{"formula": "LaAuS2", "sg": "Pmma", "xc": "DFT (r2SCAN)", "remark": "doubtful: the gap is so narrow that the bands may be inverted", "hole effective mass mh* harmonically averaged over directions [m_0]": 0.524}
{"formula": "Mg2Zn4S5Se", "sg": "No. 1", "xc": "DFT (PBEsol)", "hole effective mass mh* harmonically averaged over directions [m_0]": 0.467, "alloy formation enthalpy from the R3 parent compounds Zn6S5Se and Mg6S5Se [meV atom⁻¹]": 5.508}
{"formula": "MgCd4S3TeSe", "sg": "No. 6", "xc": "DFT (PBEsol)", "hole effective mass mh* harmonically averaged over directions [m_0]": 0.298, "alloy formation enthalpy from the R3m parent compounds MgCd4S3Se2 and MgCd4S3Te2 [meV atom⁻¹]": 0.690}
{"formula": "Pb6Se2SBr6", "sg": "No. 12", "xc": "r2SCAN+rVV10", "hole effective mass mh* harmonically averaged over directions [m_0]": 0.523, "alloy formation enthalpy from the R-3m parent compounds Pb2SeBr2 and Pb2SBr2 [meV atom⁻¹]": 1.467}
{"formula": "LiCdHgGaTe4", "sg": "No. 82", "xc": "TASK", "hole effective mass mh* harmonically averaged over directions [m_0]": 0.317}
{"formula": "MgBeSi2As3P", "sg": "No. 1", "xc": "optB86b-vdW", "hole effective mass mh* harmonically averaged over directions [m_0]": 0.294}
{"formula": "Ca2MgTeS2", "sg": "No. 71", "xc": "r2SCAN+D3(BJ)", "hole effective mass mh* harmonically averaged over directions [m_0]": 0.432, "optical transition energy (median) [eV]": 6.216}
{"formula": "NaLiMnIBr3", "sg": "No. 1", "xc": "DFT (r2SCAN)", "hole effective mass mh* harmonically averaged over directions [m_0]": 2.761, "Hill-averaged shear modulus GH [GPa]": 2.73, "Hill-averaged Young's modulus [GPa]": 7.19, "largest local spin magnetic moment μ_spin [μB]": 4.491, "Poisson's ratio (Voigt–Reuss–Hill average)": 0.317, "longitudinal sound velocity vl (polycrystalline) [km s⁻¹]": 1.777}